Simulation summary

Q: What does PBEsol give for a Zn dopant on an Au site in Sr2AuGe3 in #69 (site fraction 1/4)?
A: The substitutional energy is 0.87 eV.

Task: estimate the vdW-DF-C09 result for an Au dopant on an As site in Cu3AsS4 in #215 (site fraction 1/4) (remark: doubtful: it includes the strain energy of another functional's geometry).
Answer: substitutional energy 1.00 eV

Q: What does PET-MAD-S 1.6 (machine-learned potential) give for Ta substituting for Zr in Zr2Ni2GeSb in Fdd2 (1 in 8)?
A: The substitutional energy is 2.20 eV.

Q: What does rev-vdW-DF2 give for Mn substituting for Nb (site 2 of 2) in NbSe2 in P63/mmc (1 in 12)?
A: The substitutional energy is 1.38 eV.